DFT results

gaseous SiH3(iPr-amd)⁻, doublet, anion of: (N,N'-diisopropylacetamidinato)silane by ωB97X-D3(BJ) (remark: the ion is at best metastable) → shortest centre–ligand Si–H bond distance 1.521 Å, longest Si–H distance from the central atom to a ligand 1.559 Å, shortest centre–ligand Si–N bond distance 1.809 Å, longest Si–N distance from the central atom to a ligand 1.932 Å, smallest angle subtended at silicon by two bonded hydrogen atoms 94 deg, ∠(H–Si–H)_max 109 deg